DFT results

At the LDA level, Hf3 O8 Sn1 (space group P3m1, #156) (+0.8% (0001) biaxial strain) shows a calculated energy gap of 3.83 eV.